Simulation summary

When the SrAgCrTe3 (010) surface (P2_1/m) (6.3 Å thick film) is calculated with DFT-LDA (remark: doubtful: it includes the strain energy of another functional's geometry), the surface energy is 0.78 J/m². When Pt_Ir (site 2 of 2) in MoIr2 (Pnma) (1-in-16 replacement) is calculated with r2SCAN meta-GGA, the density of states within about 0.4 eV of the Fermi level is 0.540 states/eV per atom. When neutral Sb_i in LiCaSb (Pnma) (supercell size: 24 atoms, reference: pure elements) is calculated with r2SCAN meta-GGA (remark: doubtful), the formation energy is 3.19 eV. We ran PET-MAD-S 1.6 (machine-learned potential) on Se substituting for Te in Sn4Sb3Te (Cmmm) (1 in 4) and found that its substitution energy is -0.19 eV. When a neutral Ni vacancy in Fe2PtNi (I4/mmm) (32-atom cell) is calculated with r2SCAN meta-GGA, the mean outward shift of the defect site's first shell of neighbours is -0.007 Å and the largest shift of a host atom is 0.033 Å. We ran r2SCAN meta-GGA on the SrPdGa2 (10-10) surface (R-3m) (9.9 Å thick film) (remark: doubtful: it includes the strain energy of another functional's geometry) and found that its surface energy is 1.03 J/m². When neutral V_Zr in double perovskite CaHe2ZrF6 (40 atoms per supercell) is calculated with r2SCAN meta-GGA (remark: doubtful: the cell's symmetry or starting geometry may have kept it from a lower structure), the mean outward shift of the defect site's first shell of neighbours is -0.139 Å and the largest shift of a host atom is 0.139 Å. We ran DFT-LDA on Ni6Cu2SnPb11 (Pm) and found that its density of states within about 0.4 eV of the Fermi level is 0.531 states/eV per atom.